Computed values

orthorhombic BiZnI (Cmcm) / rVV10 (remark: without LO-TO splitting) / highest zone-center phonon frequency: 175 cm-1
SrCO3 (R3m), -1% uniaxial strain along [1-100] / LDA / mean electronic relative permittivity: 2.898 / long-wavelength refractive index (mean over directions): 1.702; vs measured: unstrained SrCO3 (aragonite type, Pnma): refractive index = 1.62 (average over the principal directions)
orthorhombic Al2GaMgSr (Imm2) / PBEsol / bulk modulus: 52 GPa
hexagonal Rh3CaSiGe (P-6m2) / LDA / volume: 16.1 Å³/atom
rhombohedral Ga3PtTa2 (R-3m) / BEEF-vdW (remark: doubtful: it includes the strain energy of another functional's geometry) / formation energy: -0.28 eV/atom
MoSi2-type AlAu2, under biaxial strain of +1% in the (001) plane, other dimensions fixed / PBEsol+SOC / calculated band gap: 0.00 eV; vs measured: unstrained AlAu2 (phase not stated): band gap = 0 eV (metallic, no gap)
rhombohedral Zn4CdSeTe4 (R3m), +1.2% (10-10) biaxial strain / PBEsol / lowest optical phonon at the zone centre (negative if imaginary): 26.14 cm⁻¹
β-NaFeO2-type ZnGeN2, +1.5% (001) biaxial strain / optB86b-vdW / calculated smallest direct gap: 1.827 eV; vs measured: unstrained ZnGeN2 (Pna21): band gap = 3.2 eV
rhombohedral BiRb2CsF6 (R3) / PET-MAD-S 1.6 (machine-learned potential) / volume: 23.4 Å³/atom
monoclinic CsHTe (P21/m) / r2SCAN / volume: 40.3 Å³/atom
triclinic InSr2NaI2Br4 (P1) / r2SCAN / mean electronic relative permittivity: 3.252 / long-wavelength refractive index (mean over directions): 1.803
cubic Mg6NPSb2 (Fm-3m) / SevenNet-l3i5 (machine-learned potential) / volume: 19.8 Å³/atom